DFT results

At the r2SCAN+rVV10 level, Br₃I₃Na₈O [R-3m] shows a calculated minimum direct band gap of 3.05 eV and a calculated fundamental gap including spin–orbit effects of 3.03 eV.
At the r²SCAN level, CaO₆Os₂ [P-31m] shows a calculated minimum direct band gap of 1.28 eV and a calculated fundamental gap including spin–orbit effects of 1.03 eV.
At the HSE level, AuFrNpTe₃ [Cmcm] shows a calculated minimum direct band gap of 1.30 eV.
At the HSE level, Co2Fe3Cr(PO4)6 [R3] shows a calculated minimum direct band gap of 0.89 eV.
At the r2SCAN+rVV10 level, Ce₂S₂Se [Immm] shows a calculated minimum direct band gap of 0.62 eV.
At the r2SCAN+rVV10 level, Na₂Sc₂Te₆Th [C2/m] shows a calculated minimum direct band gap of 1.73 eV and a calculated fundamental gap including spin–orbit effects of 0.95 eV.
According to HSE, ordered Hg₀.₅Zn₀.₅F₃ [P-1] has a calculated minimum direct band gap of 0.75 eV, a calculated fundamental gap including spin–orbit effects of 0.50 eV and a calculated SOC-corrected minimum direct gap of 0.80 eV.
According to HSE, Ga2CrCl8 [C2/m] has a calculated minimum direct band gap of 3.54 eV.